Simulation summary

compound	symmetry	functional	result
monoclinic AgRuF5	C2/c	r2SCAN shifted to the HSE06 gap	refractive index along the b axis at 589 nm 1.90; refractive index at 589 nm at 11° to the c axis 1.92; index of refraction at 33° to the a-axis for a wavelength of 589 nm 2.09
tetragonal Na2CaTiO4	I-42m	r2SCAN shifted to the HSE06 gap	n(0) 1.71; electronic dielectric constant 2.94; 589 nm refractive index 1.74; zero-frequency electronic birefringence Δn(0) 0.044; 589 nm birefringence 0.047; Abbe number 35
rhombohedral manganese(III) sulphate	R-3	r2SCAN+U	elastic constant C15 2.4 GPa
rhombohedral lunar caustic	R-3c	r²SCAN	mean net atomic charge of Ag from Bader analysis 0.82 e; mean net atomic charge of N from Bader analysis 0.89 e; mean net atomic charge of O from Bader analysis -0.57 e
SrLa3Y2Te6	C2/m	r2SCAN+rVV10	Te 5p orbital occupancy per atom 4.6; Te 5p-band center vs. EF (occupied states) -4.16 eV
monoclinic KCe2Te4Se2	C2/m	HSE06	magnitude of the largest Ce magnetic moment within atomic spheres 0.91 μB
cubic Co4B6O13	I-43m	r2SCAN+U	mean net atomic charge of Co from Bader analysis 1.39 e; mean net atomic charge of B from Bader analysis 2.44 e; mean net atomic charge of O from Bader analysis -1.56 e
Nd2O2(O2)	C2/m	r²SCAN	enthalpy of formation -3.08 eV atom⁻¹
tetragonal Ag5CoF8	I-4	r2SCAN+U	spontaneous magnetization 0.26 T
monoclinic La2FeAl	Cm	r²SCAN	La 5d orbital occupancy per atom 2.3; La 5d-band center vs. EF (occupied states) -1.39 eV; La 4f orbital occupancy per atom 0.1; La 4f-band center vs. EF (occupied states) -1.16 eV; Fe 3d orbital occupancy per atom 6.9; Fe 3d-band center vs. EF (occupied states) -1.69 eV
Ni6GaSb	P4/mmm	r²SCAN	plasma frequency ωp 1.67 eV; RMS Fermi velocity 1.33 ×10⁵ m/s; resistivity–mean free path product (ρλ) 29.7 ×10⁻¹⁶ Ω m²; min. plasma freq. 1.18 eV; largest principal plasma frequency 1.87 eV; figure of merit ρλ along the optimal transport axis 24.5 ×10⁻¹⁶ Ω m²
Ba3Zn3(TeO6)(PO4)2	P321	r²SCAN	K0 88 GPa